First-principles data

Compound	Case	Functional	Remark	Energy change of the reaction (products minus reactants) [eV]
an As dangling bond (backed by two Ga and one As) near the interface of Al2O3 on As-terminated GaAs(001)	1.2 Å into the GaAs from interface 1, the upper As-terminated (001) face of GaAs against Al2O3, total charge 0, reaction: As• + HF → As-F + H	RPBE	one path at one site in one model; the released atom ends up bonded, not free; an end point may not be fully relaxed; the path dips below its start; not checked against measurements	1.16